When the P-O pair (P_Ge–O_i) in α-germanium (at the experimental lattice constant, q = +1, point group Cs) is calculated with r2SCAN, the bond length O-P (at the defect, 64-site cell, one k-point) is 1.570 Å and the net spin moment is 0 μB.